According to r²SCAN+rVV10, the band of the symmetric Si-C stretch of C bonded to four Si (mixed with the motion of the slab's own bonds; skeletal bend at C bonded to four Si; one mode per cell) at the reacting site after the step SiH2Cl2(g) → SiHCl2* + H* (at the two atoms of one dimer (bare Si and bare C)) on bare Si(001)-2×1 (2.4 nm² surface cell) (remark: the product may have lower forms) has a harmonic frequency ω of the deuterated analog (D for H) of 513 cm^-1.